- In2O3:Lu (Ia-3, [Lu] = 4.8×10²⁰ cm⁻³, 1.56% of In sites), neutral dopants periodically arranged on sites of symmetry 2 with 6-fold oxygen coordination, undoped lattice constants from r2SCAN, SOC omitted: LAK on r2SCAN geometries (remark: not checked against measurements; another form is close in energy, and other methods may prefer it) doped-to-undoped conduction band velocity ratio at the filling level for one electron per dopant, corrected for supercell band folding 0.99, conduction-band unfolding weight at the nominal Fermi energy for one electron per impurity 99 %, fraction of conduction-band weight on lutetium at the level one electron per dopant would fill to 0.4 %, projected weight of the undoped conduction band on the atom to be replaced, at the level one electron per dopant would reach 0.9 %
- I-doped SnO2 (P42/mnm, 3.12% of O sites substituted, 1.7×10²¹ cm⁻³), periodic charge-neutral dopants, lattice of the undoped crystal from r2SCAN, site point group m, no spin-orbit coupling: TASK on r2SCAN geometries (remark: not checked against measurements; the host is distorted throughout the cell; another form is close in energy, and other methods may prefer it) relative band velocity at EF (doped/undoped, with the dopant-array band-folding correction) 0.92, spectral weight of the band crossing EF after unfolding 88 %, I character of the band at the Fermi surface 3.3 %, host band weight on the substitution site before doping (at the Fermi surface) 1.5 %
- R3m InGaZnO4 with 2.78% of the O atoms replaced by Br (1.4×10²¹ cm⁻³), Ga and Zn in different layers, q = 0 dopant with periodic images, nearest neighbors 1 Ga and 3 Zn, r2SCAN lattice of the undoped host, site point group m, no SOC: HSE06 on r2SCAN geometries (remark: not checked against measurements) relative band velocity at EF (doped/undoped, with the dopant-array band-folding correction) 1.03, spectral weight of the band crossing EF after unfolding 96 %, Br character of the band at the Fermi surface 1.2 %, host band weight on the substitution site before doping (at the Fermi surface) 1.2 %
- AlN (hexagonal, P63mc) with 6.25% Sn occupancy on the Al site (3.0×10²¹ cm⁻³), neutral dopants arranged periodically, fixed undoped r2SCAN cell, without spin-orbit interaction: LAK on r2SCAN geometries (remark: not checked against measurements) doped-to-undoped conduction band velocity ratio at the filling level for one electron per dopant, corrected for supercell band folding 1, conduction-band unfolding weight at the nominal Fermi energy for one electron per impurity 63 %, fraction of conduction-band weight on tin at the level one electron per dopant would fill to 36 %, projected weight of the undoped conduction band on the atom to be replaced, at the level one electron per dopant would reach 5.7 %
- HfS2 (P-3m1) with 11.1% Re substitution for Hf (1.7×10²¹ cm⁻³), neutral dopants periodically arranged in the layered bulk, cell fixed to the undoped r2SCAN+rVV10 one, spin-orbit interaction omitted: r2SCAN on r2SCAN+rVV10 geometries (remark: not checked against measurements) doped-to-undoped conduction band velocity ratio at the filling level for one electron per dopant, corrected for supercell band folding 0.95, conduction-band unfolding weight at the nominal Fermi energy for one electron per impurity 69 %, fraction of conduction-band weight on rhenium at the level one electron per dopant would fill to 25 %, projected weight of the undoped conduction band on the atom to be replaced, at the level one electron per dopant would reach 8.2 %
- AlP (F-43m) with O replacing 1.56% of the P atoms (3.8×10²⁰ cm⁻³), ordered doping, neutral 3m-symmetry centers, lattice parameters constrained to undoped r2SCAN values, excluding spin-orbit coupling: TASK on r2SCAN geometries (remark: not checked against measurements) doped-to-undoped conduction band velocity ratio at the filling level for one electron per dopant, corrected for supercell band folding 0.96, conduction-band unfolding weight at the nominal Fermi energy for one electron per impurity 85 %, fraction of conduction-band weight on oxygen at the level one electron per dopant would fill to 1.8 %, projected weight of the undoped conduction band on the atom to be replaced, at the level one electron per dopant would reach 0.8 %
- GaAs (F-43m) with Sb replacing 3.12% of the As atoms (6.9×10²⁰ cm⁻³), neutral dopants arranged periodically, fixed undoped r2SCAN cell, without spin-orbit interaction: HSE06 on r2SCAN geometries (remark: not checked against measurements) doped-to-undoped conduction band velocity ratio at the filling level for one electron per dopant, corrected for supercell band folding 1, conduction-band unfolding weight at the nominal Fermi energy for one electron per impurity 98 %, fraction of conduction-band weight on antimony at the level one electron per dopant would fill to 1.0 %, projected weight of the undoped conduction band on the atom to be replaced, at the level one electron per dopant would reach 1.3 %
- InP (F-43m) with As on 6.25% of the P sites (1.2×10²¹ cm⁻³), periodic array of neutral dopants, at the undoped r2SCAN+rVV10 lattice, no spin-orbit coupling: TASK on r2SCAN geometries (remark: not checked against measurements) doped-to-undoped conduction band velocity ratio at the filling level for one electron per dopant, corrected for supercell band folding 1.01, conduction-band unfolding weight at the nominal Fermi energy for one electron per impurity 99 %, fraction of conduction-band weight on arsenic at the level one electron per dopant would fill to 2.4 %, projected weight of the undoped conduction band on the atom to be replaced, at the level one electron per dopant would reach 2.9 %
- R3m InGaZnO$_{4}$ with Pb substituted for 6.25% of the Zn atoms (7.7×10²⁰ cm⁻³), periodically doped crystal, Ga and Zn segregated by layer, neutral dopants in a C$_{s}$ configuration, cell held at the pristine r2SCAN size and shape, no spin-orbit interaction: LAK on r2SCAN geometries (remark: not checked against measurements) doped-to-undoped conduction band velocity ratio at the filling level for one electron per dopant, corrected for supercell band folding 0.89, conduction-band unfolding weight at the nominal Fermi energy for one electron per impurity 89 %, fraction of conduction-band weight on lead at the level one electron per dopant would fill to 1.9 %, projected weight of the undoped conduction band on the atom to be replaced, at the level one electron per dopant would reach 0.5 %
- GaAs (F-43m) with Sc replacing 1.56% of the Ga atoms (3.4×10²⁰ cm⁻³), neutral dopants arranged periodically, fixed undoped r2SCAN cell, without spin-orbit interaction: r²SCAN (remark: not checked against measurements) doped-to-undoped conduction band velocity ratio at the filling level for one electron per dopant, corrected for supercell band folding 0.95, conduction-band unfolding weight at the nominal Fermi energy for one electron per impurity 91 %, fraction of conduction-band weight on scandium at the level one electron per dopant would fill to 3.8 %, projected weight of the undoped conduction band on the atom to be replaced, at the level one electron per dopant would reach 0.9 %
- Cd-doped ZnO (P63mc, 1.39% of Zn sites substituted, 5.9×10²⁰ cm⁻³), neutral dopants arranged periodically, fixed undoped r2SCAN cell, without spin-orbit interaction: LAK on r2SCAN geometries (remark: not checked against measurements) doped-to-undoped conduction band velocity ratio at the filling level for one electron per dopant, corrected for supercell band folding 1, conduction-band unfolding weight at the nominal Fermi energy for one electron per impurity 99 %, fraction of conduction-band weight on cadmium at the level one electron per dopant would fill to 1.8 %, projected weight of the undoped conduction band on the atom to be replaced, at the level one electron per dopant would reach 0.7 %
- R3m InGaZnO4 with 11.1% of the Zn atoms replaced by Y (1.4×10²¹ cm⁻³), non-SOC calculation, crystal with distinct Ga and Zn layers, ordered array of charge-neutral dopants, undoped lattice constants from r2SCAN: r²SCAN (remark: not checked against measurements) relative band velocity at EF (doped/undoped, with the dopant-array band-folding correction) 1, spectral weight of the band crossing EF after unfolding 97 %, Y character of the band at the Fermi surface 1.0 %, host band weight on the substitution site before doping (at the Fermi surface) 0.8 %